Calculated properties

zinc-blende GaAs (F-43m), Si on As's site next to a vacancy of Ga, charge -1, spin 1/2, about Cs symmetry, nucleus: As with 4 Ga at 2.45 to 2.47 Å, 3.99 Å from the atom with the most spin, mean of 2 alike by HSE06 hybrid DFT (remark: this charge is never the stable one; the isotropic part lacks core polarization; in a test radical the isotropic part was over 25% off the all-electron value) → ⁷⁵As principal hyperfine coupling constant of smallest magnitude 21.5 MHz, arsenic-75 hyperfine tensor eigenvalue with the middle absolute value 23.0 MHz, ⁷⁵As principal hyperfine coupling constant of largest magnitude 72.1 MHz